First-principles data

When the reaction C2H3O2* + NH3 → AcOH + NH2* at a full inhibitor layer of acetic acid (bound by AcOH → C2H3O2* + ½ H2; 7.4 per nm²) on clean W(110) surface (slab cell with a surface area of 1.48 nm²) is calculated with r²SCAN+rVV10, the d_TS(H–O) of the bond formed in the reaction is 0.98 Å, the d_TS(N–H) of the bond cleaved in the reaction is 2.29 Å, the O-W interatomic distance at the TS geometry (shorter of two bonds broken in the reaction) is 2.10 Å, the oxygen–tungsten distance in the transition state for the longer of the two such bonds broken in the reaction is 4.44 Å, the TS imaginary frequency (lower bound) is 309 cm-1 and the zero-point energy correction to the transition-state energy relative to the separated reactants is 0.07 eV.
We ran optB88-vdW//rev-vdW-DF2 on an adlayer of C2H5 on Al-terminated Al3Ti(110) (1.4 nm² cell) (remark: not checked against measurements) and found that its E_f per adsorbate at 0.7 nm⁻² (average, referenced to CH4(g) and H2(g)) is 1.12 eV, its E_f per adsorbate at 2.9 nm⁻² (average, referenced to CH4(g) and H2(g)) is 1.04 eV, its E_f per adsorbate at 4.3 nm⁻² (average, referenced to CH4(g) and H2(g)) is 1.01 eV, its E_f per adsorbate at 5.0 nm⁻² (average, referenced to CH4(g) and H2(g)) is 1.06 eV, its E_f per adsorbate at 5.7 nm⁻² (average, referenced to CH4(g) and H2(g)) is 1.12 eV and its E_f per adsorbate at 6.4 nm⁻² (average, referenced to CH4(g) and H2(g)) is 1.19 eV.
We ran DD-PBE0 on oxygen vacancy in 1:3:2 amorphous In-Ga-Zn oxide (In:Ga:Zn cation ratio) (simulation cell of 168 atoms, sample ID 7) (remark: a learned potential made the glass; not checked against measurements) and found that its long-range migration barrier from the lowest-energy site, charge state +2 is 1.43 eV.
We ran transition-state theory on r²SCAN+rVV10 (no better than guessing on published processes) on the initial uptake of HfCl4 after the inhibitor CF3COOH (100 Pa; a full layer wherever it stays) on bare W(110) versus amorphous Si3N4 with 4.3 NH2 and 4.3 NH per nm² (precursor at 10 Pa) (remark: this method missed its lab check on sticking probabilities; first steps on ideal surfaces, not a film's selectivity; one patch of a glass that a learned potential made; the slab has a lower form; this approach missed its lab check on selectivity; uptake on Si3N4 is rough; uptake on W(110) is rough) and found that its log10 of the ratio of the uptake rate on W(110) to that on Si3N4 at 150 °C is 8.9 and its log10 of the ratio of the uptake rate on W(110) to that on Si3N4 at 250 °C is 7.3.